[DFT (PBEsol)] Al6GaN7 in R3m, (0001) biaxial strain, ε = +1.5%: lattice strain perpendicular to the (0001) planes = -0.563 %
[PBE+D4] LiNaSe2 in P63/mmc: theoretical lowest direct band-gap energy E_dir = 0.507 eV
[MACE-MPA-0 (machine-learned potential)] Al2BiLaO6 in P4/mmm: elastic stiffness c44 = 132.5 GPa
[PET-OMat-S (machine-learned potential)] NiTi7Si8 in Pm: Voigt–Reuss–Hill shear modulus = 71.91 GPa, polycrystalline Young's modulus (Hill) = 184.6 GPa, Poisson's ratio (Hill) = 0.284, isotropic aggregate VP = 7.364 km/s, transverse sound velocity vt of the polycrystalline aggregate = 4.047 km/s, elastic Debye temperature θD = 549.3 K
[PBE+D3(BJ)] AlB5P6 in P-6m2: formation enthalpy = 0.4 eV/atom
[DFT (PBE)] CeCsO2 in P4/mmm, under uniaxial strain of +1% in the [001] direction: total magnetic moment per atom = 0.2 Bohr magnetons per atom
[DFT (PBEsol)] antifluorite ReK2Cl6 in Fm-3m (remark: not the ground state): largest local spin magnetic moment μ_spin = 1.755 μ_B; vs observed: ordered moment = 2.7 μB (for Re, neutron diffraction)
[DFT (PBEsol)] Ca2Cs3Cl7 in I4/mmm, at the lattice parameters of Rb3Ca2Cl7: mean nearest-neighbor separation = 2.831 Å, mean first-shell distance at the Cs site = 3.646 Å